First-principles data

Calculations on TlSr2TaO6 [R3] with PBE yield a ρ_calc of 7.50 g/cm3, a decomposition energy ΔEd (compound minus competing phases) of 17 meV per atom and a cohesive energy of the solid of 5.61 eV per atom.

With r²SCAN+rVV10, we obtain for CsKZrO3 [C2/m] a ρ_calc of 5.07 g/cm3, a decomposition energy ΔEd (compound minus competing phases) of 85 meV per atom and a cohesive energy of the solid of 5.36 eV per atom.

With r2SCAN, we obtain for Zr3Co3SnBi2 [I-4m2] a ρ_calc of 9.30 g/cm3, a decomposition energy ΔEd (compound minus competing phases) of 25 meV per atom, a cohesive energy of the solid of 4.75 eV per atom and a density of states at the Fermi energy of 0.61 per eV per atom.

Calculations on CaBeF4 [I41/amd] with r²SCAN+rVV10 yield a ρ_calc of 2.92 g/cm3, a decomposition energy ΔEd (compound minus competing phases) of -32 meV per atom and a cohesive energy of the solid of 5.55 eV per atom.

With r2SCAN, we obtain for Ni3Zn2Ge2 [R-3m] a ρ_calc of 8.20 g/cm3, a decomposition energy ΔEd (compound minus competing phases) of 36 meV per atom, a cohesive energy of the solid of 3.73 eV per atom and a density of states at the Fermi energy of 0.45 per eV per atom.

Calculations on TaWB6 [R3m] with r2SCAN yield a ρ_calc of 9.43 g/cm3, a decomposition energy ΔEd (compound minus competing phases) of 48 meV per atom, a cohesive energy of the solid of 7.04 eV per atom and a density of states at the Fermi energy of 0.16 per eV per atom.

Calculations on Li5O2(OH) [P21] with r2SCAN yield a ρ_calc of 1.94 g/cm3, a decomposition energy ΔEd (compound minus competing phases) of 43 meV per atom and a cohesive energy of the solid of 3.91 eV per atom.

Calculations on CsZr2Sn2Te2 [I4/mmm] with r2SCAN yield a ρ_calc of 6.51 g/cm3, a decomposition energy ΔEd (compound minus competing phases) of 104 meV per atom, a cohesive energy of the solid of 4.10 eV per atom and a density of states at the Fermi energy of 0.43 per eV per atom.

Calculations on ZnSnF4 [P213] with r2SCAN yield a ρ_calc of 4.64 g/cm3, a decomposition energy ΔEd (compound minus competing phases) of 70 meV per atom and a cohesive energy of the solid of 3.80 eV per atom.

Calculations on ZrNbSnSb [P21] with r2SCAN yield a ρ_calc of 8.21 g/cm3, a decomposition energy ΔEd (compound minus competing phases) of 74 meV per atom, a cohesive energy of the solid of 4.91 eV per atom and a density of states at the Fermi energy of 0.40 per eV per atom.

With r²SCAN+rVV10, we obtain for Be3Te2Br2 [I-42d] a ρ_calc of 4.44 g/cm3, a decomposition energy ΔEd (compound minus competing phases) of 21 meV per atom and a cohesive energy of the solid of 3.53 eV per atom.

Calculations on CaLaNi4 [R-3m] with r2SCAN yield a ρ_calc of 7.34 g/cm3, a decomposition energy ΔEd (compound minus competing phases) of 15 meV per atom, a cohesive energy of the solid of 4.30 eV per atom and a density of states at the Fermi energy of 0.81 per eV per atom.

Calculations on GaAlSeS2 [R-3m] with optB86b-vdW yield a ρ_calc of 3.74 g/cm3 and a decomposition energy ΔEd (compound minus competing phases) of 41 meV per atom.

Calculations on FrHf2N3 [P-3m1] with r²SCAN+rVV10 yield a ρ_calc of 11.07 g/cm3 and a decomposition energy ΔEd (compound minus competing phases) of 71 meV per atom.

With r2SCAN, we obtain for LuIrB4 [Cmmm] a ρ_calc of 11.43 g/cm3, a decomposition energy ΔEd (compound minus competing phases) of -42 meV per atom, a cohesive energy of the solid of 6.69 eV per atom and a density of states at the Fermi energy of 0.16 per eV per atom.

Calculations on CsMgH3 [R-3m] with r2SCAN yield a ρ_calc of 3.20 g/cm3, a decomposition energy ΔEd (compound minus competing phases) of -1 meV per atom and a cohesive energy of the solid of 2.21 eV per atom.

Calculations on Cs2LiRhI6 [P-3m1] with r²SCAN+rVV10 yield a ρ_calc of 5.01 g/cm3, a decomposition energy ΔEd (compound minus competing phases) of 0 meV per atom and a cohesive energy of the solid of 2.91 eV per atom.

Calculations on CsCl-type ruthenium monosilicide [Pm-3m] with PBE yield a ρ_calc of 8.47 g/cm3, a decomposition energy ΔEd (compound minus competing phases) of 6 meV per atom, a cohesive energy of the solid of 6.29 eV per atom and a density of states at the Fermi energy of 0.14 per eV per atom. When it is measured, the density is 8.5 g/cm³ (β, B2).

With r2SCAN, we obtain for orthorhombic dibismuth triselenide a ρ_calc of 7.31 g/cm3, a decomposition energy ΔEd (compound minus competing phases) of 14 meV per atom and a cohesive energy of the solid of 2.85 eV per atom. In the lab, Bi2Se3 (R-3m) shows a density of 7.66 g/cm³ and a cohesive energy of 2.62 eV per atom (heats of formation).

With r2SCAN, we obtain for Mg3PdPt4 [Pbam] a ρ_calc of 12.97 g/cm3, a decomposition energy ΔEd (compound minus competing phases) of 20 meV per atom, a cohesive energy of the solid of 4.72 eV per atom and a density of states at the Fermi energy of 0.56 per eV per atom.

With r2SCAN, we obtain for Al2V2Re2O15 [R-3m] a ρ_calc of 3.78 g/cm3, a decomposition energy ΔEd (compound minus competing phases) of -1 meV per atom and a cohesive energy of the solid of 5.89 eV per atom.

Calculations on Ir6Ga2B [Fm-3m] with r2SCAN yield a ρ_calc of 17.58 g/cm3, a decomposition energy ΔEd (compound minus competing phases) of 96 meV per atom, a cohesive energy of the solid of 6.24 eV per atom and a density of states at the Fermi energy of 0.57 per eV per atom.

With r2SCAN, we obtain for La2O2Se [P-3m1] a ρ_calc of 6.20 g/cm3, a decomposition energy ΔEd (compound minus competing phases) of -117 meV per atom and a cohesive energy of the solid of 6.61 eV per atom.

Calculations on TlCuSc2Se4 [R3m] with r2SCAN yield a ρ_calc of 5.89 g/cm3 and a cohesive energy of the solid of 4.38 eV per atom.

With r2SCAN, we obtain for carlfriesite (CaTe3O8) a ρ_calc of 5.66 g/cm3, a decomposition energy ΔEd (compound minus competing phases) of -29 meV per atom and a cohesive energy of the solid of 4.17 eV per atom. When it is measured, the density is 5.699 g/cm³ (carlfriesite, calculated from cell, X-ray).

With r2SCAN, we obtain for NpSbO [P4/nmm] a ρ_calc of 9.51 g/cm3, a decomposition energy ΔEd (compound minus competing phases) of 15 meV per atom, a cohesive energy of the solid of 5.43 eV per atom and a density of states at the Fermi energy of 0.17 per eV per atom.

Calculations on YCo3 [R-3m] with r2SCAN yield a ρ_calc of 7.51 g/cm3, a cohesive energy of the solid of 4.66 eV per atom and a density of states at the Fermi energy of 0.88 per eV per atom.

With PBE, we obtain for CsRu2S2 [I4/mmm] a ρ_calc of 6.02 g/cm3, a cohesive energy of the solid of 4.66 eV per atom and a density of states at the Fermi energy of 0.29 per eV per atom.

With r2SCAN, we obtain for BiCuW2O8 [C2/c] a ρ_calc of 7.69 g/cm3, a decomposition energy ΔEd (compound minus competing phases) of 56 meV per atom and a cohesive energy of the solid of 5.59 eV per atom.

With r²SCAN+rVV10, we obtain for RbLiO [P4/nmm] a ρ_calc of 4.03 g/cm3, a decomposition energy ΔEd (compound minus competing phases) of 20 meV per atom and a cohesive energy of the solid of 3.32 eV per atom.

With r2SCAN, we obtain for Ni21Sn2P6 [Fm-3m] a ρ_calc of 8.25 g/cm3, a decomposition energy ΔEd (compound minus competing phases) of 6 meV per atom, a cohesive energy of the solid of 4.70 eV per atom and a density of states at the Fermi energy of 0.23 per eV per atom. Experimentally, Ni21Sn2P6 (Fm-3m) has a density of 7.996 g/cm³ (C6Cr23 type, single crystal, X-ray density).

With r2SCAN, we obtain for Ba3Sr2Nb4O15 [P-3m1] a ρ_calc of 5.92 g/cm3, a decomposition energy ΔEd (compound minus competing phases) of 2 meV per atom and a cohesive energy of the solid of 6.46 eV per atom.